## trigonal SnGeSSe3 in P3m1, tantalum substituting for tin (Ta_Sn), under -1.6% of biaxial strain in the (0001) plane, 1 in 4
PBE+D3(BJ) results
substitution energy: -1.27 eV

## wurtzite boron monophosphide in P6_3mc, silicon substituting for phosphorus (Si_P), 1 in 18
DFT-LDA results
remark: doubtful: it includes the strain energy of another functional's geometry
substitution energy: 1.68 eV

## triclinic BiTl2SbTe4 in P-1, cadmium substituting for thallium (Cd_Tl), 1 in 8
PET-OMAD-S (machine-learned potential) results
substitution energy: 0.33 eV

## ullmannite (nickel antimonide sulfide), selenium substituting for sulfur (Se_S), 1 in 8
DFT (PBEsol) results
substitution energy: 0.24 eV

## CsRbCl2 in P4/mmm, Ba substituting for Rb, under +2% of biaxial strain in the (001) plane, 1 in 8
DFT (PBE) results
substitution energy: 1.05 eV

## hexagonal Al9Fe2Ba in P6/mmm, chromium substituting for iron (Cr_Fe), 1 in 4
r2SCAN meta-GGA results
remark: doubtful: it includes the strain energy of another functional's geometry
substitution energy: 0.84 eV

## tetragonal SnGe3Se8 in P-4, silicon substituting for germanium (Si_Ge) (site 1 of 2), 1 in 6
PET-OMat-S (machine-learned potential) results
substitution energy: -0.54 eV

## cubic CoAl2O4 (cobalt aluminum oxide) in Fd-3m, gold substituting for cobalt (Au_Co), 1 in 4
DFT (PBEsol) results
substitution energy: 3.18 eV

## tetragonal Al2Ru in P4/mmm, gallium substituting for aluminum (Ga_Al), 1 in 16
DFT (PBE) results
remark: doubtful: it includes the strain energy of another functional's geometry
substitution energy: 0.27 eV

## tetragonal WGeSi in P4/nmm, arsenic substituting for silicon (As_Si), 1 in 8
PET-OMat-S (machine-learned potential) results
substitution energy: 0.97 eV

## rhombohedral CdMg3S4 in R3m, indium substituting for cadmium (In_Cd), under -1.5% of biaxial strain in the (111) plane, 1 in 4
PET-OMat-S+D3(BJ) (machine-learned potential) results
substitution energy: 0.68 eV

## monoclinic WTa in P2/m, vanadium substituting for tantalum (next to 2 Ta and 6 W), 1 in 16
PET-OMat-S (machine-learned potential) results
substitution energy: 0.07 eV

## tetragonal Al4GaP5 in I-4, silicon substituting for phosphorus (Si_P) (next to 4 Al), 1 in 15
vdW-DF-cx results
remark: doubtful: it includes the strain energy of another functional's geometry
substitution energy: 2.68 eV

## cinnabar mercuric telluride, antimony substituting for mercury (Sb_Hg), 1 in 12
MACE-MPA-0 (machine-learned potential) results
substitution energy: 0.21 eV

## hexagonal Hf2N2S in P6_3/mmc, oxygen substituting for nitrogen (O_N), 1 in 12
DFT (PBE) results
substitution energy: -2.03 eV

## rhombohedral GeSi2N4 in R3m, carbon substituting for nitrogen (C_N) (site 3 of 4), 1 in 16
PBE+D3 results
remark: doubtful: it includes the strain energy of another functional's geometry
substitution energy: 3.60 eV